DFT results

Co3RuSi8 [Pmmm] by PBEsol -> electronic DOS in a window of about ±0.4 eV centered on the Fermi energy 0.416 states/eV per atom
hafnium zirconium nitride Hf6ZrN7 [C2/m] by PBE -> electronic DOS in a window of about ±0.4 eV centered on the Fermi energy 0.315 states/eV per atom
filled skutterudite LaOs4Sb12 by PBEsol+U -> electronic DOS in a window of about ±0.4 eV centered on the Fermi energy 0.324 states/eV per atom
intermetallic MnFe2 [C2/m], biaxially strained by -2.4% in the (010) plane by PBEsol -> electronic DOS in a window of about ±0.4 eV centered on the Fermi energy 1.206 states/eV per atom, largest atomic spin magnetic moment 1.246 μ_B, average in-plane stress (tensile positive) -9.225 GPa
Hf3Mo3C2N4 [P-3m1], under an applied pressure of 10 GPa by PBEsol -> electronic DOS in a window of about ±0.4 eV centered on the Fermi energy 0.439 states/eV per atom
cobalt nickel silicide CoNi4Si10 [R-3m], uniaxial [0001] strain of +1.5%, laterally clamped by LDA -> electronic DOS in a window of about ±0.4 eV centered on the Fermi energy 0.229 states/eV per atom, strain-induced change in total energy 2.627 meV per atom, uniaxial stress (+ tensile, − compressive) 4.219 GPa
α-Ti3C2Si by PBE -> electronic DOS in a window of about ±0.4 eV centered on the Fermi energy 0.317 states/eV per atom
rhenium molybdenum sulfide ReMoS4 [Pmma], under an applied pressure of 2 GPa by PBE -> electronic DOS in a window of about ±0.4 eV centered on the Fermi energy 0.401 states/eV per atom
Hf5ZrCN5 [Cm] by r²SCAN+rVV10 -> electronic DOS in a window of about ±0.4 eV centered on the Fermi energy 0.273 states/eV per atom
Pd6MoSi6 [P6/mmm] by r²SCAN+rVV10 -> electronic DOS in a window of about ±0.4 eV centered on the Fermi energy 0.378 states/eV per atom
cadmium copper tungsten oxide CdCuW2O8 [P2] by PBEsol (remark: doubtful) -> electronic DOS in a window of about ±0.4 eV centered on the Fermi energy 0.325 states/eV per atom
titanium niobium oxide TiNbO4 [P21], lattice fixed to that of YNbO4 by r2SCAN -> electronic DOS in a window of about ±0.4 eV centered on the Fermi energy 0.485 states/eV per atom
hafnium cobalt germanide Hf4Co7Ge6 [Im-3m] by r2SCAN -> electronic DOS in a window of about ±0.4 eV centered on the Fermi energy 0.424 states/eV per atom
tantalum niobium nitride TaNb5N6 [P3m1] by PBE -> electronic DOS in a window of about ±0.4 eV centered on the Fermi energy 0.346 states/eV per atom
InB5N5P [P3m1] by rev-vdW-DF2 -> electronic DOS in a window of about ±0.4 eV centered on the Fermi energy 0.146 states/eV per atom
niobium tungsten selenide NbW3Se8 [Pmm2], uniaxial strain ε = -2% along [100] by PBE+D3(BJ) -> electronic DOS in a window of about ±0.4 eV centered on the Fermi energy 0.276 states/eV per atom, strain-induced change in total energy 4.959 meV per atom, uniaxial stress (+ tensile, − compressive) -3.913 GPa
hafnium titanium vanadium nitride HfTiVN3 [C2] by RPBE -> electronic DOS in a window of about ±0.4 eV centered on the Fermi energy 0.491 states/eV per atom, DOS spin polarization near E_F 18.14 %, largest atomic spin magnetic moment 1.331 μ_B
molybdenum rhenium sulfide Mo3ReS8 [Imm2] by PBE -> electronic DOS in a window of about ±0.4 eV centered on the Fermi energy 0.241 states/eV per atom
magnesium cadmium titanium oxide MgCdTi4O8 [F-43m] by PBE -> electronic DOS in a window of about ±0.4 eV centered on the Fermi energy 0.502 states/eV per atom, DOS spin polarization near E_F 30.48 %, largest atomic spin magnetic moment 0.466 μ_B
calcium zinc germanide Ca2ZnGe [Fmmm] by PBE+D3 -> electronic DOS in a window of about ±0.4 eV centered on the Fermi energy 0.395 states/eV per atom
zirconium titanium vanadium silicide ZrTiV4Si12 [P2], +2.25% [100]/[010] shear strain by PBE -> electronic DOS in a window of about ±0.4 eV centered on the Fermi energy 0.367 states/eV per atom
titanium vanadium oxide TiVO4 [Pmn21] by PBE -> electronic DOS in a window of about ±0.4 eV centered on the Fermi energy 0.340 states/eV per atom, DOS spin polarization near E_F 92.98 %, largest atomic spin magnetic moment 0.789 μ_B
Al3B5P8 [P3m1] by PBE+D3 -> electronic DOS in a window of about ±0.4 eV centered on the Fermi energy 0.282 states/eV per atom
CaTi4O8 [R-3m] by optB88-vdW (remark: doubtful) -> electronic DOS in a window of about ±0.4 eV centered on the Fermi energy 0.486 states/eV per atom, DOS spin polarization near E_F 18.26 %